Simulation summary

Formula	Symmetry	Case	Method	Remark	Result
B2 NiMn	Pm-3m	+1% biaxial strain in the (001) plane	MACE-MPA-0 (machine-learned potential)	-	energy relative to the unstrained cell 1.094 meV/atom; mean in-plane stress, positive in tension 1.439 GPa
barium bismuth tantalum oxide (Ba₂BiTaO₆)	C2/m	(010) biaxial strain, ε = +3%	MACE-MPA-0 (machine-learned potential)	-	energy relative to the unstrained cell 19.16 meV/atom; mean in-plane stress, positive in tension 5.985 GPa
barium hafnium titanium oxide (Ba₃HfTi₂O₉)	Amm2	(010) biaxial strain, ε = -1.5%	r²SCAN	-	mean electron mass 1.97 m_e
MnLaSbO₆	P312	+2% biaxial (0001) strain at constant perpendicular cell length	rVV10+U	-	largest spin moment on one atom 3.017 μB; energy relative to the unstrained cell 11.46 meV/atom; mean in-plane stress, positive in tension 6.410 GPa
silver nickel vanadium sulfide (AgNi₂VS₄)	P4̄2m	-	N12	doubtful: it includes the strain energy of another functional's geometry	energy of formation -0.5 eV/atom
lutetium selenide (LuSe₅)	Cmcm	-	rev-vdW-DF2	-	energy of formation -0.6 eV/atom
silver gallium oxide (AgGaO₂)	Pna2₁	-	r²SCAN	-	mean electron mass 0.23 m_e
lanthanum scandium phosphide (LaScP₂)	R3̄m	constrained to the LaYP₂ lattice	HSE06	-	theoretical band gap 0.0 eV
CH3F2NOS	P-1	at 1 GPa	HSE06+D3(BJ)	doubtful	hole mass (harmonic mean over directions) 5.715 m_e
HfSeH₂	R3m	-	HSE06	-	bulk modulus 113 GPa
copper indium tin antimonide (Cu₄InSn₂Sb)	I4/mmm	-	vdW-DF2	-	energy of formation 0.2 eV/atom
NaRbGeF₆	P312	-	PBEsol	-	shear modulus (Hill average) 10.50 GPa; Young's modulus (Hill average) 27.56 GPa; elastic constant C11 45.04 GPa; elastic constant C12 24.53 GPa; elastic constant C13 15.86 GPa
lanthanum tantalum platinum silicide (La₂TaPt₄Si₃)	P4̄m2	-	PET-OMat-S (machine-learned potential)	-	elastic constant C44 61.55 GPa; Poisson's ratio (Hill average) 0.356; longitudinal speed of sound in a polycrystal 4.192 km/s; transverse speed of sound in a polycrystal 1.981 km/s; elastic Debye temperature 247.9 K
samarium bismuth oxide (Sm₂BiO₂)	I4/mmm	-	PBEsol+SOC	-	density of states within about 0.2 eV of the Fermi level 3.274 states/eV per atom; largest spin moment on one atom 5.106 μB; largest orbital moment on one atom, in size 2.131 μB
Cu₂CaSiSe₃Te	Ama2	-	PET-MAD-S 1.6 (machine-learned potential)	-	energy of formation -0.7 eV/atom
ZrTeFI	R3m	-	HSE06+D3(BJ)	-	theoretical smallest direct gap 1.283 eV; hole mass (harmonic mean over directions) 0.847 m_e
Ti₂VSi₂C₅	P3m1	-	SOGGA11	-	theoretical band gap 0.0 eV
Fe-Pd-Ni compound FePdNi	Ama2	-	PET-OMat-S (machine-learned potential)	-	bulk modulus 159 GPa
Pb₂Hg₃S₂Te₃	Cm	-	HSE06	-	theoretical band gap 1.3 eV
BaCaRh4In2	P2/m	+3.6% biaxial strain in the (001) plane	r²SCAN	-	density of states within about 0.2 eV of the Fermi level 0.718 states/eV per atom; energy relative to the unstrained cell 18.58 meV/atom; mean in-plane stress, positive in tension 3.363 GPa
Bi₂SbS₄	Imma	+2% uniaxial strain parallel to [100]	PBEsol	-	volume 26 Å³/atom
Rh-Pt compound Rh₆Pt	C2/m	uniaxial strain ∥ [010]: +1.6%, transverse dimensions constant	r²SCAN	-	theoretical band gap 0.0 eV
Cr-Ir compound Cr₅Ir	P4/mmm	(001) biaxial strain, ε = -1.5%	r²SCAN	doubtful	net moment 0.4 μB/atom
TlC₄O₂F₂	P1̄	-1.5% uniaxial strain parallel to [010]	HSE06	doubtful: it relaxed to a cell whose proportions differ from the given one's by over 8%	theoretical smallest direct gap 4.554 eV; energy relative to the unstrained cell 0.216 meV/atom; uniaxial stress, positive in tension -0.179 GPa
layered perovskite TiSr₂O₄	-	-	HSE03	-	theoretical smallest direct gap 3.354 eV
Xe	Fm3̄m	-	LDA	-	median energy of the optical transitions 9.575 eV; energy relative to the bcc structure -12.08 meV/atom
magnesium mercury zinc telluride (MgHgZn₂Te₄)	Amm2	(010) biaxial strain, ε = -1%	HSE06	-	longest distance from Mg to its first shell of neighbours 2.779 Å; strain normal to the (010) plane 0.800 %
CaHfSiO5	C2/c	-	PBEsol	-	energy of formation -3.3 eV/atom
Al₄InN₂P₃	R3m	(0001) biaxial strain, ε = -1%	r²SCAN+rVV10	doubtful: the gap is so narrow that the bands may be crossed or inverted	theoretical smallest direct gap 0.112 eV
cadmium manganese telluride (CdMnTe₂)	Cm	(001) biaxial strain, ε = -2%	PBEsol	doubtful	hole mass (harmonic mean over directions) 0.331 m_e
Ge₃TeSSe₄	P3m1	constrained to the Pt₃TeSSe₄ lattice	vdW-DF-C09	-	theoretical band gap 0.0 eV
ScInPo2	P-3m1	-	LDA	-	density of states within about 0.2 eV of the Fermi level 0.173 states/eV per atom; mean Fermi velocity 4.657 10⁵ m/s